Computed values

formula; case; theory; remark; co-adsorption energy of both molecules before reaction (negative if bound) [eV]; reaction energy (from the separated reactants to the separated products) [eV]; reaction energy (from the separated reactants to the separated products, at the best site found) [eV]; reaction energy (from the separated reactants to the adsorbed products, before desorption) [eV]; desorption energy of the gaseous product [eV]
non-crystalline SiO2 with free OH at an areal density of 1.4 nm⁻²; etch step (*O)3Si(OH) + HF(g) + NH3(g) → (*O)2SiF(OH) + *OH + NH3(g) (HF breaking the Si-O back bond, with NH3 as the proton's relay), at the Si that starts bonded to O at 1.62, O at 1.64, O at 1.64 and O at 1.66 Å, whose 1.66 Å bond breaks, 1.45 nm² cell; HSE06-D3(BJ)//r2SCAN+rVV10; "not checked against measurements; one patch of a glass that a learned potential made; one site of one small amorphous model; the surface is metastable, as it has a lower form"; -2.05; -2.13; -2.21; -2.87; 0.73